Computed values

LDA gives MoSeTe (P3m1) (+4.5% shear, axes [112̄0] and [0001]) an E(ε) − E(0) of 2.474 meV atom⁻¹ and a shear stress of 0.672 GPa.

PBE+SOC predicts that K₂HgO₂ (I4/mmm) (uniaxially strained by -1% along [110]) has an E(ε) − E(0) of 0.405 meV atom⁻¹ and a tension-positive uniaxial stress of -0.610 GPa.

PET-OMAD-S (machine-learned potential) predicts that Ba₂SrCaTi₄O₁₂ (I4/mmm) (under biaxial strain of -3% in the (110) plane) has an E(ε) − E(0) of 25.66 meV atom⁻¹ and an average in-plane stress (tensile positive) of -12.02 GPa.

PBE+D4 predicts that Sr2AlSbO6 (Fm-3m) (+0.75% uniaxial strain along [110]) has an E(ε) − E(0) of 0.560 meV atom⁻¹ and a tension-positive uniaxial stress of 1.954 GPa.

PET-OMat-S (machine-learned potential) gives CdZn4S4Se (R3m) (+4.5% shear strain between [1-100] and [0001]) an E(ε) − E(0) of 3.304 meV atom⁻¹ and a shear stress of 1.033 GPa.

PBEsol predicts that Ba₂TiSnO₆ (P4/mmm) (uniaxially strained by -0.75% along [100]) has an E(ε) − E(0) of 0.651 meV atom⁻¹ and a tension-positive uniaxial stress of -1.899 GPa.

PBEsol predicts that ordered In₀.₅Al₀.₅Sb (P4̄m2) (under biaxial strain of -2.25% in the (001) plane, other dimensions fixed) has an E(ε) − E(0) of 12.89 meV atom⁻¹ and an average in-plane stress (tensile positive) of -2.765 GPa.

LDA gives spinel CuTi₂S₄ (under biaxial strain of +2% in the (001) plane) an E(ε) − E(0) of 6.299 meV atom⁻¹ and an average in-plane stress (tensile positive) of 2.878 GPa.

PET-MAD-S 1.6 (machine-learned potential) predicts that Sr₄CuCoN₄ (C2/m) (under biaxial strain of +0.5% in the (001) plane) has an E(ε) − E(0) of 0.372 meV atom⁻¹ and an average in-plane stress (tensile positive) of 0.652 GPa.

EAM (force field) gives Ti₂TaAl₃ (Pmmm) (under biaxial strain of +2% in the (100) plane) (remark: doubtful: it relaxed to a cell whose proportions differ from the given one's by over 8%) an E(ε) − E(0) of 6.974 meV atom⁻¹ and an average in-plane stress (tensile positive) of 3.026 GPa.

PET-OMat-S (machine-learned potential) gives ordered HgS₀.₅Se₀.₅ (P3m1) (uniaxially strained by +1% along [0001]) an E(ε) − E(0) of 0.529 meV atom⁻¹ and a tension-positive uniaxial stress of 0.585 GPa.

PET-MAD-S 1.6 (machine-learned potential) predicts that Ba3ZrTi2O9 (Pmm2) (+1.12% shear strain between [100] and [010]) has an E(ε) − E(0) of -2.563 meV atom⁻¹ and a shear stress of 1.138 GPa.

PET-MAD-S 1.6 (machine-learned potential) predicts that a freestanding sheet of GaSe (in-plane strain: -0.8%, biaxial) has an E(ε) − E(0) of 1.229 meV atom⁻¹ and an average in-plane stress σ2D (+ tensile, − compressive) of -0.817 N/m.

PET-OMat-S (machine-learned potential) gives MnNi (Amm2) (uniaxially strained by +2% along [010]) an E(ε) − E(0) of 1.939 meV atom⁻¹ and a tension-positive uniaxial stress of 2.562 GPa.

PBE predicts that CuBiOTe (P4/nmm) (+1% biaxial strain in the (001) plane, other dimensions held) has an E(ε) − E(0) of 1.807 meV atom⁻¹ and an average in-plane stress (tensile positive) of 1.580 GPa.

PET-OMAD-S (machine-learned potential) predicts that ordered Cu₂Sb₀.₅As₀.₅ (P4mm) (uniaxially strained by -1% along [100]) has an E(ε) − E(0) of 0.483 meV atom⁻¹ and a tension-positive uniaxial stress of -1.013 GPa.